Calculated properties

formula, system, method, remark, 0 K dissociation energy [eV]
gas-phase dissociation dmae⁺ (rearranged) → (CH3)2NCH2CHO⁺ + H, parent molecule: 2-dimethylaminoethoxyl radical, ωB97M-V//ωB97X-D3(BJ), not checked against measurements, 3.78
reaction Sn(NH₂)₄⁺(g) → Sn(NH₂)₃(g) + NH₂⁺(g), -, ωB97M-V//ωB97X-D3(BJ), not checked against measurements, 5.83
CHF₂CF₂CH₂F⁺ → CHF₂CF₂CHF⁺ + H (gas phase), "parent molecule: 1,1,2,2,3-pentafluoropropane", ωB97M-V//ωB97X-D3(BJ), not checked against measurements, 2.16
the gas-phase dissociation RhFCl⁺ → RhCl + F⁺, -, ωB97M-V//ωB97X-D3(BJ), not checked against measurements; a ground state's spin is unsure, 10.76
gas-phase dissociation InCl(OtBu)⁻ → In(OtBu)⁻ + Cl, -, ωB97M-V//ωB97X-D3(BJ), not checked against measurements, 4.92
"reaction CHFBr₂⁺(g, rearranged) → CHFBr⁺(g) + Br(g)", -, ωB97M-V//ωB97X-D3(BJ), not checked against measurements, 0.66
gas-phase dissociation GeMe3(OSiMe3)⁺ → GeMe3 + OSiMe3⁺ (rearranged), -, ωB97M-V//ωB97X-D3(BJ), not checked against measurements, 1.93
gas-phase dissociation Co(MeCp)H⁻ → Co(MeCp)⁻ + H, -, ωB97M-V//ωB97X-D3(BJ), not checked against measurements, 3.41
bond cleavage in isolated ZrF₄(PH₃)⁻ giving ZrF₄⁻ + PH₃, -, ωB97M-V//ωB97X-D3(BJ), not checked against measurements, 0.08
the gas-phase dissociation OsCp⁻ → Os⁻ + Cp, -, ωB97M-V//ωB97X-D3(BJ), not checked against measurements; a ground state's spin is unsure, 3.03
the gas-phase dissociation SnH3(SiH3)⁺ → SnH3⁺ + SiH3, -, ωB97M-V//ωB97X-D3(BJ), not checked against measurements, 1.29
breakup of the free Mo(CO)(NO)⁻ ion into separated Mo(CO) and NO⁻ fragments, -, ωB97M-V//ωB97X-D3(BJ), "not checked against measurements; unsure, as CCSD(T) disagrees; the double hybrid and the other functionals disagree; spin-contaminated", 3.62
gas-phase dissociation SnMe2F⁺ → SnMe2 + F⁺, -, ωB97M-V//ωB97X-D3(BJ), not checked against measurements, 14.39
gas-phase dissociation ZnMeF⁺ → ZnMe + F⁺, -, ωB97M-V//ωB97X-D3(BJ), not checked against measurements, 12.27
gas-phase dissociation CF3CH2⁺ (rearranged) → CF3CH⁺ (rearranged) + H, "parent molecule: 2,2,2-trifluoroethyl radical", ωB97M-V//ωB97X-D3(BJ), not checked against measurements, 3.43
dissociation of SiH₂(OSiH₃)⁻ into SiH(OSiH₃) and H⁻ in the gas phase, -, ωB97M-V//ωB97X-D3(BJ), not checked against measurements, 3.10
gas-phase dissociation TeMe(vinyl)⁻ (in loosely held pieces) → Te(vinyl)⁻ + CH3, -, ωB97M-V//ωB97X-D3(BJ), not checked against measurements; the ion is at best metastable, 0.11
the gas-phase dissociation NCl2Br⁻ (much stretched) → NClBr⁻ (as loosely held pieces) + Cl, -, ωB97M-V//ωB97X-D3(BJ), not checked against measurements, 1.77
YCl₂I⁺ → YClI⁺ + Cl (gas phase), -, ωB97M-V//ωB97X-D3(BJ), not checked against measurements, 2.41
gas-phase dissociation Ru(allyl)I(CO)⁺ → Ru(allyl)(CO)⁺ + I, -, ωB97M-V//ωB97X-D3(BJ), not checked against measurements, 1.67
gas-phase dissociation c-C2H4O⁺ → C2H3O (SMILES [CH]1CO1) + H⁺, parent molecule: ethylene oxide, ωB97M-V//ωB97X-D3(BJ), not checked against measurements, 7.45
the gas-phase dissociation Hf(MeCp)Me⁻ → HfMe⁻ + MeCp, -, ωB97M-V//ωB97X-D3(BJ), not checked against measurements, 4.67
dissociation of PO⁺ into P and O⁺ in the gas phase, -, ωB97M-V//ωB97X-D3(BJ), "not checked against measurements; unsure, as CCSD(T) disagrees", 11.72
gas-phase dissociation Ir(NMe2)2⁻ → Ir(NMe2) + NMe2⁻, -, ωB97M-V//ωB97X-D3(BJ), not checked against measurements, 3.86
bond cleavage in isolated BiO⁻ to give Bi + O⁻, -, ωB97M-V//ωB97X-D3(BJ), not checked against measurements, 3.33
the gas-phase dissociation Rh(CO)(CNMe)⁺ → Rh(CO)⁺ + CNMe, CNMe: methyl isocyanide, ωB97M-V//ωB97X-D3(BJ), "not checked against measurements; unsure, as CCSD(T) disagrees; a ground state's spin is unsure", 2.49
CH₂FBr⁺ → Br⁺ + CH₂F in the gas phase, -, ωB97M-V//ωB97X-D3(BJ), not checked against measurements, 3.90
dissociation of CrI₂⁻ into CrI and I⁻ in the gas phase, -, ωB97M-V//ωB97X-D3(BJ), not checked against measurements, 2.44
gas-phase dissociation HfCpBr3⁺ → HfBr3 + Cp⁺, -, ωB97M-V//ωB97X-D3(BJ), not checked against measurements, 3.67
AlCl(OSiH₃)⁺ → Cl⁺ + Al(OSiH₃) in the gas phase, -, ωB97M-V//ωB97X-D3(BJ), not checked against measurements, 8.44
fragmentation of gaseous IF⁺ to I⁺ and neutral F, -, ωB97M-V//ωB97X-D3(BJ), not checked against measurements, 2.59
the gas-phase dissociation CF3C≡CH⁺ → CF3CC⁺ (rearranged) + H, "parent molecule: 3,3,3-trifluoropropyne", ωB97M-V//ωB97X-D3(BJ), not checked against measurements, 4.01